DFT results

- the reaction Si2Cl6* → 2 SiCl3* on Co/Si-terminated CoSi(100) precovered with 20.5 Co per nm², 1.17 nm² cell: r2SCAN+rVV10//rev-vdW-DF2 (remark: the same calculation in rev-vdW-DF2 missed its lab check on clean surfaces' barriers; the energy of spin polarization is rev-vdW-DF2's; the path may rise further; only an estimate, as no saddle converged; the slab's lower magnetic state isn't used; further bonds break past the saddle; the top lies below the separated reactants or products) transition-state energy relative to the gas-phase reactant -1.45 eV
- SiBr<sub>2</sub>* → SiBr* + Br* on Si-terminated NbSi<sub>2</sub>(10-12) with 15.6 Si/nm² preadsorbed, in-plane cell area 1.53 nm²: RPBE//rev-vdW-DF2 (remark: the layer has a lower arrangement that the search missed; the surface itself rearranges; the layer is metastable) transition-state energy relative to the gas-phase reactant -1.15 eV, transition-state destabilisation relative to the clean surface, both energies referenced to the gas (positive = less stable) 0.01 eV
- adsorbed Ru(acac)2(CO)<sub>2</sub> → adsorbed Ru(acac)(CO)<sub>2</sub> + adsorbed acac on Ru(0001) pre-covered by CO at 5.7 nm⁻², 1.59 nm² cell, acac: acetylacetonate: optB88-vdW//rev-vdW-DF2 (remark: the same calculation in rev-vdW-DF2 missed its lab check on clean surfaces' barriers; a lower path may have been missed; any barrier to entering the layer is left out; DFT didn't follow the whole path) transition-state energy relative to the gas-phase reactant -1.75 eV
- MoOCl<sub>4</sub>* → MoCl<sub>4</sub>* + O* on Si-terminated Mo<sub>3</sub>Si(110) with 8.9 Si/nm² preadsorbed, in-plane cell area 1.35 nm²: r2SCAN+rVV10//rev-vdW-DF2 (remark: the same calculation in rev-vdW-DF2 missed its lab check on clean surfaces' barriers; the surface itself rearranges; only an estimate, as no saddle converged) transition-state energy relative to the gas-phase reactant -1.31 eV
- AlI<sub>3</sub>* → AlI<sub>2</sub>* + I* on Al<sub>3</sub>Ti(110), Al-terminated, 3.6 CH<sub>3</sub>CH(CH<sub>3</sub>)O nm⁻² precoverage, in-plane cell area 1.4 nm²: optB88-vdW//rev-vdW-DF2 (remark: the same calculation in rev-vdW-DF2 missed its lab check on clean surfaces' barriers; the saddle has no imaginary mode on a rigid slab; the layer rearranges into a higher form than its reference, and a lower one may exist; any barrier to entering the layer is left out) transition-state energy relative to the gas-phase reactant -1.01 eV
- WCl<sub>5</sub>* → WCl<sub>4</sub>* + Cl* on W-precovered, Si-terminated tetragonal WSi<sub>2</sub>(112) (18.5 W/nm²), in-plane cell area 1.24 nm²: rev-vdW-DF2 (remark: this method missed its lab check on clean surfaces' barriers; the layer is metastable; the saddle is mainly another motion than the bond's breaking; further bonds break past the saddle) transition-state energy relative to the gas-phase reactant -7.96 eV, transition-state destabilisation relative to the clean surface, both energies referenced to the gas (positive = less stable) -5.16 eV
- reaction Cu(hfac)(cod)* → Cu(CF3C(O)CC(CF3)O)(cod)* + H* on Al-terminated θ-CuAl2(001) precovered with 21.9 Cu per nm², 1.83 nm² cell, cod: 1,5-cyclooctadiene, hfac: hexafluoroacetylacetonate: RPBE//rev-vdW-DF2 (remark: the barrier may be far too high, as the path may not begin at the reactant's lowest pose; counts from the reactant's rearranged layer; the top may be too high, as its layer is in a higher form than the reactant's; the layer is metastable) transition-state energy relative to the gas-phase reactant 1.46 eV
- the reaction C2H2* → 2 CH* on Ru/Si-terminated CsCl-type RuSi(110) precovered with 14.4 Si per nm², 0.97 nm² cell: rev-vdW-DF2 (remark: this method missed its lab check on clean surfaces' barriers; the barrier may be too high, as the path starts above the reactants' lowest state; the surface itself rearranges) transition-state energy relative to the gas-phase reactant -0.55 eV, transition-state destabilisation relative to the clean surface, both energies referenced to the gas (positive = less stable) 0.13 eV
- reaction AlH3(N(CH3)3)* → AlH2(N(CH3)3)* + H* on Al/Ir-terminated IrAl(110) precovered with 3.9 Al per nm², in-plane cell area 1.02 nm²: r2SCAN+rVV10//rev-vdW-DF2 (remark: the same calculation in rev-vdW-DF2 missed its lab check on clean surfaces' barriers; the barrier may be far too high, as the path may not begin at the reactant's lowest pose; the saddle has no imaginary mode on a rigid slab; an earlier saddle may be higher) transition-state energy relative to the gas-phase reactant -2.02 eV, transition-state destabilisation relative to the clean surface, both energies referenced to the gas (positive = less stable) 2.04 eV
- the reaction AlH(CH3)2* → Al(CH3)2* + H* on Al/Sc-terminated Al3Sc(111) precovered with 5.2 I per nm², 1.16 nm² cell: r2SCAN+rVV10//rev-vdW-DF2 (remark: the same calculation in rev-vdW-DF2 missed its lab check on clean surfaces' barriers; any barrier to entering the layer is left out) transition-state energy relative to the gas-phase reactant -1.22 eV
- the reaction AlH3(N(CH3)3)* → AlH3* + N(CH3)3* on Ir(111) precovered with 3.1 acac per nm², 1.61 nm² cell, acac: acetylacetonate: r2SCAN+rVV10//rev-vdW-DF2 (remark: the same calculation in rev-vdW-DF2 missed its lab check on clean surfaces' barriers; the layer has a lower arrangement that the search missed; the barrier may be far too high, as the path may not begin at the reactant's lowest pose; the layer rearranges into a higher form than its reference, and a lower one may exist; the search may have missed a lower arrangement of the layer; any barrier to entering the layer is left out; only an estimate, as no saddle converged) transition-state energy relative to the gas-phase reactant -2.36 eV
- fragmentation of adsorbed Ti(CH<sub>3</sub>)Cl<sub>3</sub> into adsorbed Ti(CH<sub>3</sub>)Cl<sub>2</sub> and one chlorine adatom on the Si-terminated (111) face of C54 TiSi<sub>2</sub> precovered with iodine at an areal density of 5.9 atoms/nm², in-plane cell area 1.36 nm²: RPBE//rev-vdW-DF2 (remark: the layer has a lower arrangement that the search missed; any barrier to entering the layer is left out) transition-state energy relative to the gas-phase reactant 1.11 eV